According to r2SCAN+rVV10, the 180° domain wall parallel to (11-20) in AlN (wurtzite, P6_3mc) ((11-20) armchair IDB, ε_xx = ε_yy = -3% with z ∥ c) (remark: not checked against measurements) has a wall energy of 345.4 mJ/m², an energy barrier for domain-wall motion by one step, per unit area of 415.4 mJ/m², a critical electric field for barrier-free rigid-wall translation at 0 K of 35 MV/cm and a polarization difference across the domain wall of 299.5 μC cm⁻².